Calculations on YCrO2S (Imma) with r2SCAN meta-GGA yield a largest atom-resolved magnetic moment of 2.44 μB, a magnetisation μ0M of 0.00 T and an energetic preference for ferromagnetism over the lowest-lying alternative ordering of -30 meV per magnetic atom.

With r2SCAN meta-GGA, we obtain for TiGeSi (Fdd2) a ΔHf of -0.4 eV per atom.

With r2SCAN with independent particles and HSE06's gap, at 589 nm, we obtain for β-CdC2O4 (gap: HSE06, wavelength: 589, thickness: 500) a n at 589 nm (for ħω < direct Eg) of 1.74 and a double refraction at 589 nm (if that is longer than the direct-gap wavelength) of 0.311.

Calculations on CsPtSn (P-43m) with r2SCAN meta-GGA yield a magnetic moment of 0.0 μB per atom.

With HSEsol, we obtain for KPrSiS4 (P21) (remark: 4f moments left out) a magnetic moment of 0.0 μB per atom.

Calculations on cesium cobalt oxide (Cs2CoO2) (I4/mmm) with r2SCAN+rVV10 yield a V/N of 26 Å3/atom.

Calculations on Fe1 Ir1 Na1 O6 Sr1 (R3) with PBE0 yield a largest atom-resolved magnetic moment of 3.97 μB and a magnetisation μ0M of 0.00 T.

With r2SCAN meta-GGA, we obtain for europium manganese silicide (EuMnSi) (P4/nmm) a largest atom-resolved magnetic moment of 6.83 μB, a magnetisation μ0M of 0.00 T, an absolute spin polarisation at the Fermi level of 0.0 % and an energetic preference for ferromagnetism over the lowest-lying alternative ordering of -96.7 meV per magnetic atom.

Calculations on HfTaMo2 (Fm-3m) with DFT (PBE) yield a ΔHf of -0.1 eV per atom.

Calculations on ordered NaMg0.5Zn0.5P (P-4m2) with HSEsol yield a V/N of 19 Å3/atom.

With a learned potential, which relaxed it where DFT didn't, we obtain for BaSrF4 (P21/c) a volume after relaxation with a machine-learning potential only of 15.97 Å3/atom, a formation energy of the structure optimised solely with a machine-learnt potential of -4.190 eV per atom and a MLIP hull distance at the MLIP-optimized geometry of 42 meV per atom.

With HSE06 hybrid DFT, we obtain for Br1 F2 Li1 Pb1 (P4mm) a calculated smallest direct band-gap energy Eg,dir of 5.15 eV.

Calculations on sodium zinc titanium oxide (Na2ZnTiO4) (C2) with r2SCAN meta-GGA yield a D_calc of 3.34 g/cm³, an E_compound − E_competing phases of 29 meV per atom and a cohesive energy of 4.84 eV per atom.

Calculations on Ge1 P2 (Cmc21) with r2SCAN meta-GGA yield a magnetic moment of 0.0 μB per atom.

Calculations on sodium silver hydride (Na2AgH3) (Cmc21) with r2SCAN meta-GGA yield a calculated smallest direct band-gap energy Eg,dir of 3.23 eV.

Calculations on manganese cobalt hydride (Mn2CoH7) (R-3m) with r2SCAN meta-GGA yield a largest atom-resolved magnetic moment of 3.42 μB, a magnetisation μ0M of 0.00 T and an energetic preference for ferromagnetism over the lowest-lying alternative ordering of -155 meV per magnetic atom.